{"compound": "BaLaAgS3", "space_group": "Cmcm", "system": "(001) surface, ending in half a plane of BaAgS over S, from the bulk band edges", "method": "r2SCAN+rVV10", "ionization potential [eV]": 5.0}
{"compound": "cubic Pb2ScTaO6", "space_group": "Fm-3m", "system": "(110) surface, ending in half a plane of O over Pb2ScTaO2, from the bulk band edges", "method": "HSE06 hybrid DFT", "ionization potential [eV]": 6.5}
{"compound": "barium neodymium bismuth oxide Ba2NdBiO6", "space_group": "C2/m", "system": "(001) face, outermost layer a half layer of Bi, subsurface 2 O, from the bulk band edges", "method": "HSE06 hybrid DFT", "remark": "4f levels left out", "ionization potential [eV]": 5.2}
{"compound": "orthorhombic-I ZrO2", "space_group": "Pbca", "system": "(001) surface, ending in O over O and Zr, from the bulk band edges", "method": "r2SCAN meta-GGA", "ionization potential [eV]": 8.1}